DFT results

GW (G₀W₀@HSE06) predicts that Ga2TeS5 (P1) has a calculated band gap of 3.17 eV.

hybrid DFT (HSE06) predicts that ScYAlN3 (P-3m1) (on the lattice of ScInAlN3) has a calculated band gap of 1.07 eV.

DFT (PBEsol) gives SmNi2P2 (Fmmm) (+3% biaxial strain in the (001) plane, other dimensions held) a calculated band gap of 0.00 eV.

hybrid DFT (HSE06) gives GaGeAs (R-3m) a calculated band gap of 0.70 eV.